{"formula": "tetragonal TiNb2CN2", "sg": "I4mm, tetragonal", "xc": "PBE", "density of states within about 0.4 eV of the Fermi level [states/eV per atom]": 0.409}
{"formula": "trigonal lead metaantimonate", "sg": "P-31m, trigonal", "xc": "LDA", "remark": "doubtful: it includes the strain energy of another functional's geometry", "formation energy [eV per atom]": -1.6}
{"formula": "cubic SnOS", "sg": "P2_13, cubic", "xc": "HSEsol", "calculated band gap [eV]": 0.9}
{"formula": "monoclinic VCrH", "sg": "Cm, monoclinic", "case": "(010) surface, 5.8 Å thick", "xc": "PBE", "remark": "doubtful", "density of states within about 0.2 eV of the Fermi level [states/eV per atom]": 0.643}
{"formula": "tetragonal Al2PSb", "sg": "P-4m2, tetragonal", "case": "neutral Sb-on-P antisite defect (SbP), supercell size: 32 atoms, reference: pure elements", "xc": "PBEsol", "remark": "doubtful: it includes the strain energy of another functional's geometry", "formation energy [eV]": 0.6}
{"formula": "cubic MgZn3O4", "sg": "Pm-3m, cubic", "xc": "PBE+D3(BJ)", "remark": "doubtful: it includes the strain energy of another functional's geometry", "energy of mixing from MgO and ZnO in the Fm-3m structure [meV/atom]": -3.514}
{"formula": "Al5P4As", "sg": "I-4", "xc": "PBE", "volume [Å³ per atom]": 21}
{"formula": "perovskite-type RbNbO3", "sg": "Amm2", "case": "neutral Rb vacancy, 30-atom cell", "xc": "r2SCAN", "net spin moment of the cell [μB]": 0.999, "largest spin moment on one atom [μB]": 0.108}